Computed values

LDA gives the (001) surface plane of LaRhSn<sub>2</sub> in No. 63 (9.2 Å thick layer) an electronic density of states near the Fermi level (within about 0.2 eV) of 0.745 states/eV per atom.

PBEsol gives the (110) surface plane of α-Co<sub>2</sub>Si (4.4 Å thick layer) an electronic density of states near the Fermi level (within about 0.2 eV) of 1.280 states/eV per atom, a spin polarization near the Fermi level of -48.90 % and a largest on-site spin moment of 1.203 μB.

HSE03 gives NiCuAl<sub>4</sub> in No. 164 an electronic density of states near the Fermi level (within about 0.2 eV) of 0.272 states/eV per atom.

HISS+SOC gives the (100) surface of Y2Sb in I4/mmm (8.7 Å film) an electronic density of states near the Fermi level (within about 0.2 eV) of 0.929 states/eV per atom.